First-principles data

| Compound | Space group | Case | Functional | Remark | Result |
|---|---|---|---|---|---|
| α-cristobalite SiO2(101) with 4.9 single silanols per nm² | - | band of the O-H stretch of OH bonded to Si (mixed with the O-H stretch of weakly hydrogen-bonded OH bonded to Si; one mode per cell) at the reacting site after the step O-SiMe3* + AlMe3 → O-AlMe2* + SiMe4 (earlier: SiMe3(NMe2) binds at O-H and loses NMe2 as HNMe2), 1.6 nm² cell | r2SCAN+rVV10 | not checked against measurements; the product may have lower forms | IR band intensity per simulation cell (electric field along the surface normal) 46 km/mol |
| ruthenium metal | P6₃/mmc | zinc atoms randomly occupying ruthenium lattice sites, c = 6.2/100 per lattice site | r2SCAN on PBEsol geometries | - | density of states at the Fermi level 0.79 states/(eV atom) |
| amorphous HfO₂ (bare surface) | - | recoil ejection of Hf from the surface, primary knock-on atom Hf, 1.85 Å deeper than the outermost atom, 5 Hf–O bonds to the slab, directed along the normal toward vacuum, 1.19 nm² cell, 0 K | r2SCAN molecular dynamics | not checked against measurements; may be off, as the trajectory didn't conserve energy well; a weaker kick sends it skimming sideways, and might free it in the end; a learned potential made the glass | ejection threshold energy, Hf leaving as HfO₂ 19.0 eV |
| polar orthorhombic (Pca21) HfO₂ with Al on 3.12% of the cation sites and V on 3.12% of the cation sites | - | zero stress, single Hf₃₀AlVO₆₄ SQS, homogeneous polarization switching via the tetragonal phase | r2SCAN+rVV10 | the tetragonal structure is distorted | average displacement of the anions with respect to the cations 0.513 Å; effective charge per anion over the polarization reversal path -1.93 e |